## InLi₂Ni in F4̄3m, #216, -2.4% (111) biaxial strain
LDA results
volume per atom: 13 Å³/atom

## O₈SnTi₃ in C2/m, #12, +2.4% (001) biaxial strain
GFN1-xTB (tight binding) results
CBM effective mass: 0.92 m₀

## ordered In₀.₇₅Al₀.₂₅N in R3m, #160, +0.8% (0001) biaxial strain
PBE results
lattice parameter a: 3.480 Å
c-axis lattice parameter: 33.98 Å
density: 5.974 g cm⁻³
mean nearest-neighbor separation: 2.078 Å
shortest Al nearest-neighbour distance: 1.877 Å
longest Al bond length in the first coordination shell: 2.076 Å

## TaNb2C3 in Immm
PBEsol results
D(E) averaged from about 0.2 eV below to about 0.2 eV above EF: 0.327 states/eV per atom

## CuZn3O4 in Cm
MACE-MPA-0 (machine-learned potential) results
bulk modulus: 123 GPa

## BiSSbTe₂, sheet, biaxial strain ε∥ = +4.5%
PBE results
energy difference ΔE with respect to the unstrained lattice: 30.80 meV per atom
mean in-plane 2D stress (positive = tensile): 3.097 N/m

## ordered Al₁.₅Ga₀.₅O₃ in R32, #155
MACE-MPA-0 (machine-learned potential) results
formation energy from the elements: -2.9 eV atom⁻¹

## InLi in R3̄m, #166
PBEsol results
formation energy from the elements: -0.2 eV atom⁻¹